Computed values

* marcasite-type copper diselenide, (100) surface, film thickness 12.7 Å: PBE surface energy per unit area 0.36 J/m2